Within r2SCAN on HSE06 geometries, a defect pair of an aluminum atom occupying a gallium lattice site and interstitial fluorine in alpha-gallium(III) nitride (charge 0, spin 1/2, about Cs symmetry, nucleus: N with 3 Ga at 1.88 to 1.94 Å and 1 F at 2.10 Å, with the most spin) (remark: this charge is never the stable one) is found to have an e²Qq/h (¹⁴N) of 3.68 MHz and a spin-up minus spin-down electron count in the atom's Voronoi cell of 0.780 electrons.
the gas-phase abstraction Pt(CH3)3Cp + O → Pt(CH2)(CH3)2Cp + OH was studied in ωB97X-D3(BJ), where its entropy of activation along the spin-triplet route from free reactants at 298 K (1 bar standard state) equals -122.9 J/(mol K) and its ΔZPVE from separated reactants to the transition state on the triplet PES equals -13.2 kJ/mol.
Randomly located fluorine interstitial defects (F_i) in copper dialuminide (CuAl2) [I4/mcm] (11.9 for every 100 atomic sites of the perfect crystal) was studied in DFT-PBEsol (remark: a cell changed shape, which a film might not allow), where its D_calc equals 4.34 g cm⁻³ and its volume dilatation referred to a perfect lattice of as many sites (uncertain by no less than 0.5 percentage points) equals 9.6 %.
the reaction Al(C2H5)2(EtCp)* → Al(C2H5)(EtCp)* + C2H5* on Al-terminated RuAl(100) was studied in RPBE//rev-vdW-DF2 (remark: an adsorbate's ring lies on the surface, and has nearly left its metal), where its activation energy from the adsorbed reactant equals 0.44 eV.
Ta(NtBu)(NEt2)3 adsorbed on bare hexagonal La2O3(0001) (adsorbed without dissociation, 0.62/nm²) was studied in rev-vdW-DF2//r2SCAN+rVV10 (remark: not checked against measurements), where its adsorbate binding energy Eb (more negative = stronger binding) equals -1.26 eV.
Si(OEt)4 adsorbed on fluorinated rutile TiO2(110), with 5.2 terminal F and 5.2 bridging F per nm² (adsorbed without dissociation, 0.87/nm²) was studied in HSE06-D3//r2SCAN+rVV10 (remark: not checked against measurements; depends on the slab's thickness; the surface is metastable, as it has a lower form; a bond of the surface opens), where its adsorbate binding energy Eb (more negative = stronger binding) equals -1.56 eV.
Within HSE06-D3//r2SCAN+rVV10, Ru(EtCp)2 adsorbed on bare β-Ga2O3(010) (adsorbed without dissociation, 0.73/nm²) (remark: not checked against measurements; the surface is metastable, as it has a lower form) is found to have an adsorbate binding energy Eb (more negative = stronger binding) of -1.63 eV.
Within RPBE on rescaled r2SCAN geometries, cleavage fracture on (10-11) planes in molybdenum disilicide (MoSi2) [P6_222] (C40, cut sharing the atoms of one plane between the two halves, Si outermost on each) (remark: not checked against measurements; may be of another magnetic state; treated as a metal, though r2SCAN gives it a small gap; this cut was chosen for its relaxed work, and a flat one may break fewer bonds) is found to have an unrelaxed work of separation (both surfaces combined) of 4.17 J m-2 and an ideal cleavage strength (rigid separation, estimated at the opening where the r2SCAN stress peaks) of 32.4 GPa.
Within DD-RSH-CAM, an iridium atom occupying a strontium lattice site in Aurivillius-phase SBT [Cmc2_1] is found to have a closest iridium–oxygen distance, charge state +3 of 1.89 Å, an iridium displacement from the lattice site in the +3 charge state of 1.07 Å, a closest iridium–oxygen distance, charge state +1 of 1.92 Å, an iridium displacement from the lattice site in the +1 charge state of 1.11 Å, a closest iridium–oxygen distance, charge state -1 of 2.04 Å and an iridium displacement from the lattice site in the -1 charge state of 1.07 Å.
Within HSE06 on r2SCAN geometries, an O atom (bonded to 2 Ga and 1 Zn; to 2 Ga without the defect; 3.07 Å from the defect) at an O vacancy (charge +2; the missing O was bonded to 1 In and 2 Zn; nearest metals Zn at 2.0 Å, Zn at 2.4 Å, In at 2.7 Å, Ga at 3.1 Å and Ga at 3.5 Å) in amorphous multicomponent oxide with In, Ga and Zn cations in a mole ratio of 1:1:2 (remark: such values missed their lab check; a learned potential made the glass) is found to have a C_Q (e²qQ/h) of ¹⁷O of 6.08 MHz.
C on O's site with added H near the interface of amorphous SiO2 on amorphous InGaZnO4 (2.5 Å into the amorphous InGaZnO4 from interface 2) was studied in HISS (remark: one site in one model; includes a wider rearrangement of the stack; an unsure charge correction; its depth differs with its charge; not checked against measurements), where its binding energy of H relative to a free H atom (positive if bound), charge state +3 before and after binding equals 3.70 eV.
the aqueous SiF3-OSiH3 + OH⁻ reaction (Si–O cleavage, SiO2 cluster model) (associative pathway, 2 additional explicit waters, etchant concentration 1 mol/L) was studied in B3LYP-D4/C-PCM (remark: this method missed its lab check), where its Gibbs free energy rise ΔG (25 °C, between the two barrier-defining points of ωB97M-V) equals 72.7 kJ/mol.
Within LAK ΔSCF on r2SCAN geometries, an O atom (neighbours Zn at 1.91 Å (which has 4 O), Ga at 1.91 Å (4 O), Zn at 1.96 Å (4 O), In at 2.26 Å (6 O); 2.78 Å from the defect) at an O vacancy (charge 0; the missing O was bonded to 2 In and 1 Zn; nearest metals In at 2.0 Å, Zn at 2.3 Å, In at 2.6 Å, Zn at 2.6 Å and In at 3.0 Å) in amorphous In-Ga-Zn oxide (In:Ga:Zn = 2:1:3) (remark: not checked against measurements; a learned potential made the glass; it may ionize in a larger cell) is found to have an O 1s XPS binding energy shift vs. the mean over O atoms in the defect-free film of 0.59 eV.
Within HSE06-D3(BJ)//r2SCAN+rVV10, the reaction SiH2Cl2(g) → SiH2Cl* + Cl* (dissociative adsorption; SiH2Cl goes to the N atom and Cl to the Al atom) at two bonded surface atoms (bare Al and bare N) on clean (10-10) AlN (1.23 nm² surface cell) (remark: not checked against measurements) is found to have an energy change on reactant adsorption (adsorbed minus separated) of -4.26 eV.
Within DFT-r2SCAN, a defect pair of a titanium atom occupying a silicon lattice site and interstitial nitrogen in 4H-silicon carbide [P6_3mc] (4H polytype, charge 0, Cs symmetry, local vibrational mode: the highest of 2, mainly a stretch of C-N) is found to have a fractional contribution of the defect's nitrogen atom to the kinetic energy of the mode of 0.55, a mode KE fraction on one C (1.34 Å from defect N) of 0.42 and a polar angle θ of the displacement relative to c (defect N) of 83 degrees.
aqueous [Y(C2H7O7P2)(H2O)6]²⁺ (square antiprismatic, singlet, ligand bound by 2 phosphoryl O, protonated at alcohol O and phosphoryl O ×3; ligand, in any protonation state: 1-hydroxyethane-1,1-diphosphonate) was studied in ωB97M-V/SMD//B3LYP-D4 with no outer waters, where its minimum WBI(Y–O_phosphoryl, ligand) equals 0.37, its greatest Y–phosphoryl O bond order (Wiberg) to the ligand equals 0.44, its minimum Y–water Wiberg bond order equals 0.29 and its max Wiberg BO for Y–aqua bonds equals 0.31.
An N atom (bonded to 2 Al at 1.90 to 1.91 Å and 2 Ga at 1.95 to 1.97 Å; 3.2 Å from the defect's centre; 4.1 Å into the Al0.25Ga0.75N from the interface at the Ga face (0001) of Al0.25Ga0.75N) at an N vacancy (charge +1; 4.0 Å into the Al0.25Ga0.75N from the interface at the Ga face (0001) of Al0.25Ga0.75N) in a stack of Al2O3/Al0.25Ga0.75N(0001) interface was studied in r2SCAN ΔSCF on HSE06 geometries (remark: atoms' shifts narrowly missed their lab check; one small model of the interface; the glass has partly ordered), where its N 1s chemical shift relative to the same atom in the absence of the defect equals 0.33 eV.
gaseous AsCl2(OiPr)⁺ (doublet, cation of: dichloro(isopropoxy)arsine) was studied in ωB97X-D3(BJ) (remark: the ion is at best metastable), where its maximum Hirshfeld spin population on a single Cl atom equals 0.17 and its OiPr spin population (Hirshfeld) equals 0.23.
P42/nmc-phase ZrO2 whose cation sites are 12.5% Al and whose O sites are 3.12% vacant, the vacancies compensating the dopant (epitaxial constraint: polar phase (111), biaxial strain +2%, orientation of lowest energy for this phase, 1 SQS, Zr28Al4O62) was studied in DFT-PBEsol (remark: the same calculation in r2SCAN+rVV10 missed its lab check; the tetragonal cell is distorted, and is tetragonal only on average), where its εr^S (static, mean) equals 30.1, its out-of-plane static permittivity at fixed strain, fourfold axis about 55° from the film normal equals 29.7, its lowest principal static κ at fixed strain equals 21.2, its middle eigenvalue of the static dielectric tensor at fixed strain equals 33.6 and its ε_max^S (static, largest principal value) equals 35.6.
lattice diffusion of Ge in Cu was studied in RPBE (remark: the same calculation in r2SCAN missed its lab check), where its migration energy of the substitutional germanium–copper vacancy complex equals 0.68 eV.
Within DD-PBE0 on HSE06 geometries, a defect pair of an aluminum atom occupying a hafnium lattice site and a fluorine atom occupying an oxygen lattice site in hafnium dioxide (HfO2) [Pca2_1] (defect charge -1, S = 1/2, O position (3 × Hf, d_avg = 2.10 Å), ~C1 point symmetry) (remark: this charge is never the stable one; the electron may be partly the host's own) is found to have a net unpaired spin on all aluminum atoms combined of 0.00 electrons, a net unpaired spin on all fluorine atoms combined of 0.07 electrons, a net unpaired spin on all hafnium atoms combined of 0.62 electrons and a net unpaired spin on all oxygen atoms combined of 0.32 electrons.
Within DFT-PBEsol, cubic (zinc blende) GaN with 18.8 cation% substitutional Mg and compensating N vacancies (6.25% of N sites) (zero external stress, random alloy modelled by one Ga39Mg9N45 SQS) (remark: not checked against measurements) is found to have a lattice constant a of 4.565 Å.
An In atom (bonded to 4 O; to 6 O without the defect; 1.88 Å from the defect) at an O vacancy with one H 2.2 Å away (charge -1; as H on metal; the missing O was bonded to 2 In and 1 Zn; the metals nearest to the vacant site are Zn at 1.7 Å, In at 1.7 Å, In at 1.9 Å, Zn at 3.1 Å and Zn at 3.5 Å) in amorphous InZnO_x (In/Zn = 1/1) was studied in HSE06 on r2SCAN geometries (remark: such values missed their lab check, which had only other elements; a learned potential made the glass; it may ionize in a larger cell; metals trap two of the electrons, and in HSE06 such forms are almost never as stable as charge +1), where its ¹¹⁵In quadrupolar coupling constant C_Q equals 255 MHz.
An Al atom (bonded to 3 N at 1.87 to 1.91 Å; 1.9 Å from the defect's centre; 1.0 Å into the Al0.25Ga0.75N from the interface at the N face (000-1) of GaN) at an N vacancy (charge 0; spin moment 1 μB; 1.6 Å into the Al0.25Ga0.75N from the interface at the N face (000-1) of GaN) in a stack of pseudomorphic Al0.25Ga0.75N on GaN(0001) was studied in HSE06 ΔSCF (remark: atoms' shifts narrowly missed their lab check; one small model of the interface; the alloy is an ordered stand-in; the mean of any spin-split line; includes a move of the unpaired electrons, which photoemission may not show; the frozen core made Al's shifts 12% off in test molecules), where its Al 2p chemical shift relative to the same atom in the absence of the defect equals 0.00 eV.